Calculated properties

Crystal, System, Method, Remark, Result
HfO2/SiO2 on Si0.75Ge0.25(001) strained to Si, "Si dangling bond (backed by one Ge, one O and one Si) with added NH2 (charge 0; 0.3 Å into the amorphous SiO2 from the Si0.75Ge0.25/SiO2 interface at the channel's upper face; nearest its centre are N at 0.2 Å, H at 1.1 Å and H at 1.1 Å) in a stack", PBEsol on HSE06 geometries, atoms' shifts narrowly missed their lab check; one small model of the interface; the alloy is an ordered stand-in, "initial-state Si 2p binding-energy shift caused by the defect (one atom 3.2 Å from the defect's centre) -0.07 eV; initial-state O 1s binding-energy shift caused by the defect (one atom 3.3 Å from the defect's centre, the lower in value of 2 sorts there) 0.02 eV; initial-state O 1s binding-energy shift caused by the defect (one atom 3.3 Å from the defect's centre, the higher in value of 2 sorts there) 0.17 eV; initial-state Si 2p binding-energy shift caused by the defect (one atom 3.4 Å from the defect's centre) 0.04 eV; initial-state Si 2p binding-energy shift caused by the defect (one atom 3.5 Å from the defect's centre) 0.06 eV; initial-state Si 2p binding-energy shift caused by the defect (one atom 3.6 Å from the defect's centre) 0.10 eV"
Si(001) channel with La-doped HfO2/SiO2 as gate dielectric, "O vacancy with added F (charge +1; at the SiO2/HfO2 interface nearest the channel's upper face; nearest its centre are F at 0.0 Å, Si at 1.7 Å and O at 2.5 Å) in a stack", PBEsol on HSE06 geometries, atoms' shifts narrowly missed their lab check; one small model of the interface, "initial-state Si 2p binding-energy shift caused by the defect (one atom 1.7 Å from the defect's centre) 1.16 eV; initial-state O 1s binding-energy shift caused by the defect (one atom 2.5 Å from the defect's centre, the lower in value of 2 sorts there) 0.59 eV; initial-state O 1s binding-energy shift caused by the defect (one atom 2.5 Å from the defect's centre, the higher in value of 2 sorts there) 0.72 eV; initial-state O 1s binding-energy shift caused by the defect (one atom 2.7 Å from the defect's centre) 0.50 eV; initial-state La 3d binding-energy shift caused by the defect (mean over 2 atoms 2.7 Å from the defect's centre) 0.47 eV; initial-state O 1s binding-energy shift caused by the defect (one atom 2.8 Å from the defect's centre) 0.25 eV"
HfO2/SiO2 on Si0.5Ge0.5(001) strained to Si, "O vacancy (charge 0; 0.1 Å into the amorphous SiO2 from the Si0.5Ge0.5/SiO2 interface at the channel's upper face; nearest its centre are Si at 1.3 Å, Si at 1.3 Å and O at 2.2 Å) in a stack", PBEsol on HSE06 geometries, atoms' shifts narrowly missed their lab check; one small model of the interface; the alloy is an ordered stand-in, initial-state Si 2p binding-energy shift caused by the defect (mean over 2 atoms 1.3 Å from the defect's centre) -0.20 eV; initial-state O 1s binding-energy shift caused by the defect (one atom 2.2 Å from the defect's centre) 0.10 eV; initial-state O 1s binding-energy shift caused by the defect (one atom 2.3 Å from the defect's centre) 0.10 eV; initial-state Ge 2p binding-energy shift caused by the defect (mean over 2 atoms 3.1 Å from the defect's centre) 0.03 eV; initial-state Si 2p binding-energy shift caused by the defect (one atom 3.2 Å from the defect's centre) 0.06 eV; initial-state Ge 2p binding-energy shift caused by the defect (one atom 3.3 Å from the defect's centre) 0.06 eV
orthorhombic Hf0.5Zr0.5O2(100) on amorphous SiO2, "O vacancy (charge 0; 3.0 Å into the amorphous SiO2 from the interface; nearest its centre are Si at 1.4 Å, Si at 1.4 Å and O at 2.3 Å) in a stack", PBEsol on HSE06 geometries, atoms' shifts narrowly missed their lab check; one small model of the interface; the alloy is an ordered stand-in, initial-state Si 2p binding-energy shift caused by the defect (one atom 3.6 Å from the defect's centre) 0.02 eV; initial-state O 1s binding-energy shift caused by the defect (one atom 3.7 Å from the defect's centre) -0.06 eV
SiO2 on 4H-SiC(11-20), "O vacancy (charge +2; 1.7 Å into the amorphous SiO2 from the interface; nearest its centre are H at 0.9 Å, Si at 1.7 Å and O at 2.3 Å) in a stack", PBEsol on HSE06 geometries, atoms' shifts narrowly missed their lab check; one small model of the interface; a bond of the stack has broken, "initial-state Si 2p binding-energy shift caused by the defect (one atom 2.9 Å from the defect's centre) 2.39 eV; initial-state O 1s binding-energy shift caused by the defect (one atom 3.1 Å from the defect's centre) 0.61 eV; initial-state O 1s binding-energy shift caused by the defect (one atom 3.2 Å from the defect's centre, the lower in value of 2 sorts there) 0.56 eV; initial-state O 1s binding-energy shift caused by the defect (one atom 3.2 Å from the defect's centre, the higher in value of 2 sorts there) 0.71 eV; initial-state C 1s binding-energy shift caused by the defect (one atom 3.2 Å from the defect's centre) 1.48 eV; initial-state O 1s binding-energy shift caused by the defect (one atom 3.3 Å from the defect's centre, the lower in value of 2 sorts there) 0.69 eV"
HfO2 on Si(001), "O vacancy (charge 0; 1.0 Å into the amorphous HfO2 from the interface; nearest its centre are Si at 1.3 Å, Hf at 1.9 Å and O at 2.3 Å) in a stack", PBEsol on HSE06 geometries, atoms' shifts narrowly missed their lab check; one small model of the interface, initial-state Si 2p binding-energy shift caused by the defect (one atom 1.3 Å from the defect's centre) -0.50 eV; initial-state Hf 4f binding-energy shift caused by the defect (one atom 1.9 Å from the defect's centre) 0.36 eV; initial-state O 1s binding-energy shift caused by the defect (one atom 2.3 Å from the defect's centre) 0.17 eV; initial-state O 1s binding-energy shift caused by the defect (one atom 2.7 Å from the defect's centre) 0.12 eV; initial-state Hf 4f binding-energy shift caused by the defect (one atom 2.7 Å from the defect's centre) -0.07 eV; initial-state O 1s binding-energy shift caused by the defect (one atom 2.8 Å from the defect's centre) 0.08 eV
SiO2/Si(001), "regular Si-Si bond with added F (charge +1; 0.2 Å into the amorphous SiO2 from the interface; nearest its centre are F at 0.1 Å, Si at 1.7 Å and Si at 1.7 Å) in a stack", PBEsol on HSE06 geometries, atoms' shifts narrowly missed their lab check; one small model of the interface, initial-state Si 2p binding-energy shift caused by the defect (one atom 3.0 Å from the defect's centre) 0.44 eV; initial-state Si 2p binding-energy shift caused by the defect (one atom 3.2 Å from the defect's centre) 0.49 eV; initial-state O 1s binding-energy shift caused by the defect (one atom 3.5 Å from the defect's centre) 0.54 eV; initial-state Si 2p binding-energy shift caused by the defect (one atom 3.5 Å from the defect's centre) 0.67 eV; initial-state Si 2p binding-energy shift caused by the defect (one atom 3.7 Å from the defect's centre) 0.50 eV; initial-state Si 2p binding-energy shift caused by the defect (one atom 3.9 Å from the defect's centre) 0.42 eV